{"formula": "RuCo3Si4", "sg": "R3, no. 146", "case": "[1-100] axis strained uniaxially by -0.5%", "xc": "SevenNet-0 (machine-learned potential)", "strain energy E_s [meV atom⁻¹]": 0.168, "uniaxial stress (tension positive) [GPa]": -0.933}
{"formula": "Sc6FeSb2", "sg": "P-62m", "case": "-3% biaxial strain in the (0001) plane", "xc": "PET-OMAD-S (machine-learned potential)", "strain energy E_s [meV atom⁻¹]": 15.19, "average in-plane stress (tensile positive) [GPa]": -3.939}
{"formula": "SnPtSe4", "case": "sheet, -1.2% uniaxial strain in its plane, at right angles to a shortest lattice vector", "xc": "DFT-LDA", "strain energy E_s [meV atom⁻¹]": 1.405, "σ_2D (uniaxial, tensile positive) [N/m]": -0.836}
{"formula": "γ-TiCu", "sg": "P4/nmm, no. 129", "case": "ε = -3% along [001], all other strain components zero", "xc": "PET-OMAD-S (machine-learned potential)", "strain energy E_s [meV atom⁻¹]": 8.222, "uniaxial stress (tension positive) [GPa]": -6.643}
{"formula": "GaAlNP", "sg": "P3m1, no. 156", "case": "(0001)-plane biaxial strain: -3%", "xc": "DFT-LDA", "strain energy E_s [meV atom⁻¹]": 20.66, "average in-plane stress (tensile positive) [GPa]": -7.778}
{"formula": "Nb2CN", "sg": "Imm2, no. 44", "case": "ε_biax = +3% in the (010) plane, all other strains zero", "xc": "PET-MAD-S 1.6 (machine-learned potential)", "strain energy E_s [meV atom⁻¹]": 36.41, "average in-plane stress (tensile positive) [GPa]": 16.55}
{"formula": "Fe3Co3Zn2C2", "sg": "P4mm, no. 99", "case": "ε_biax = +2% in the (001) plane, all other strains zero", "xc": "SevenNet-l3i5 (machine-learned potential)", "strain energy E_s [meV atom⁻¹]": 9.531, "average in-plane stress (tensile positive) [GPa]": 6.712}
{"formula": "Li4NCl", "sg": "R-3m, no. 166", "case": "(0001)-plane biaxial strain: -2%", "xc": "DFT (PBE)", "strain energy E_s [meV atom⁻¹]": 3.682, "average in-plane stress (tensile positive) [GPa]": -2.398}
{"formula": "W3Mo2", "sg": "C2/m", "case": "+1.5% shear strain between [001] and [010]", "xc": "PET-MAD-S 1.6 (machine-learned potential)", "strain energy E_s [meV atom⁻¹]": 1.186, "τ [GPa]": 1.619}
{"formula": "ordered HgS0.5Se0.5", "sg": "P3m1, no. 156", "case": "[0001] axis strained uniaxially by +1%", "xc": "DFT-LDA", "strain energy E_s [meV atom⁻¹]": 0.511, "uniaxial stress (tension positive) [GPa]": 0.677}
{"formula": "La2LuAlO6", "sg": "R-3, no. 148", "case": "(0001)-plane biaxial strain: -2.25%", "xc": "PET-OMat-S (machine-learned potential)", "strain energy E_s [meV atom⁻¹]": 12.78, "average in-plane stress (tensile positive) [GPa]": -6.927}
{"formula": "MgZnCu", "sg": "Imma", "case": "+2.4% uniaxial strain along [100]", "xc": "PBE+D3(BJ)", "remark": "doubtful", "strain energy E_s [meV atom⁻¹]": 4.459}
{"formula": "BN", "sg": "P-6m2, no. 187", "case": "(0001)-plane biaxial strain: +4.5%", "xc": "vdW-DF", "strain energy E_s [meV atom⁻¹]": 106.9, "average in-plane stress (tensile positive) [GPa]": 36.14}
{"formula": "InAlPSb", "sg": "Pmm2", "case": "+1% biaxial strain in the (001) plane", "xc": "PET-OMat-S (machine-learned potential)", "strain energy E_s [meV atom⁻¹]": 1.350, "average in-plane stress (tensile positive) [GPa]": 0.772}
{"formula": "Mg2Pd3O8", "sg": "P63mc", "case": "+3.38% shear strain between [1-100] and [0001]", "xc": "PET-OMAD-S (machine-learned potential)", "strain energy E_s [meV atom⁻¹]": 1.640, "τ [GPa]": 1.422}
{"formula": "LiBaAs", "sg": "P-6m2, no. 187", "case": "(0001)-plane biaxial strain: +2.4%", "xc": "DFT (PBE)", "strain energy E_s [meV atom⁻¹]": 8.209, "average in-plane stress (tensile positive) [GPa]": 1.960}